TaCl5 adsorbed on Ru(0001), with a quarter layer of O in hcp hollows (2×2), coverage 0.99 per nm², intact
functional: r²SCAN+rVV10
shortest bond from adsorbate Cl to surface Ru: 2.48 Å
shortest bond from adsorbate Ta to surface O: 2.01 Å
largest Ta-Cl bond length change upon adsorption: 0.368 Å

Cl(ads) on bare RuAl(110), atomic adsorption, coverage 1.00 per nm²
functional: r²SCAN+rVV10
shortest bond from adsorbate Cl to surface Ru: 2.47 Å
shortest bond from adsorbate Cl to surface Al: 2.42 Å

AlCl3 adsorbed at the bare (110) facet of RuO2, coverage 0.85 per nm², intact
functional: r²SCAN+rVV10
remark: the slab's magnetism is unchecked; the slab's magnetism is probably much exaggerated
shortest bond from adsorbate Cl to surface Ru: 2.38 Å
shortest bond from adsorbate Al to surface O: 1.88 Å
largest Al-Cl bond length change upon adsorption: 0.368 Å